Simulation summary

## Cd3SeTe2 [P-3m1, no. 164]
revTPSS results
volume: 26.0 Å³ per atom

## NbHfSr2O6 [P4/mmm, no. 123], at 9 GPa
r2SCAN results
density of states within about 0.2 eV of the Fermi level: 0.212 states/eV per atom

## ordered InSe0.5S0.5, 2D form
PBEsol results
mean electron mass: 0.21 electron masses

## CaF2-type cobalt disilicide, -0.8% equibiaxial strain in (001)
GFN1-xTB (tight binding) results
energy relative to the unstrained cell: 0.888 meV/atom
mean in-plane stress, positive in tension: -1.247 GPa

## CdPbI4 [P3m1, no. 156]
PBE+D3(BJ) results
volume: 38.4 Å³ per atom

## ordered Zr0.25Hf0.75O2 [P2/m, no. 10]
PBE results
remark: doubtful
mean electron mass: 0.95 electron masses

## InCaAs [P3m1, no. 156]
RPBE results
remark: doubtful: the gap is so narrow that the bands may be inverted
hole mass (harmonic mean over directions): 0.202 m_e

## In2LuSi [P4/mmm, no. 123]
PBEsol results
lowest optical phonon at the zone centre (negative if imaginary): 55.84 cm⁻¹